r2SCAN run on gallium in place of indium plus added hydrogen close to where amorphous Al2O3 meets the (001) surface of bixbyite-phase In2O3, in bixbyite In2O3, 3.7 Å from interface 1 (remark: one site in one model; not checked against measurements) finished: binding energy (positive if bound) relative to interstitial H 7.3 Å into the bixbyite In2O3 (Fermi level at the VBM of bixbyite In2O3) = 0.06 eV, binding energy (positive if bound) relative to interstitial H 7.3 Å into the bixbyite In2O3 (Fermi level at mid-gap of bixbyite In2O3) = 0.06 eV, binding energy (positive if bound) relative to interstitial H 7.3 Å into the bixbyite In2O3 (Fermi level at the CBM of bixbyite In2O3) = 0.06 eV